{"formula": "reduced-density amorphous InGaZnO₄ (ρ = 4.75 g cm⁻³)", "case": "O atom (bonded to 2 In and 1 Ga; 3.62 Å from the defect) at an O vacancy (charge +2; the missing O was bonded to 3 In; nearest metals In at 2.2 Å, In at 2.3 Å, In at 2.6 Å, Ga at 3.3 Å and Zn at 3.7 Å)", "xc": "LAK on r2SCAN geometries", "remark": "such values missed their lab check; a learned potential made the glass; includes a lasting rearrangement of the glass", "¹⁷O NMR quadrupolar coupling parameter C_Q [MHz]": 4.86}